Computed values

| Crystal | Space group | Case | Functional | Density of states within about 0.2 eV of the Fermi level [states/eV per atom] |
|---|---|---|---|---|
| D023 TiAl3 | I4/mmm | (100) surface, 9.7 Å film | DFT-r2SCAN | 0.437 |